First-principles data

Mg2Cd3Se3S2 (Cm) by HSE06 (remark: doubtful: it includes the strain energy of another functional's geometry) -> energy of mixing ΔE<sub>mix</sub> (reference states: Mg<sub>2</sub>Cd<sub>3</sub>Se<sub>5</sub> and Mg<sub>2</sub>Cd<sub>3</sub>S<sub>5</sub>, both in space group Cm) 5.926 meV/atom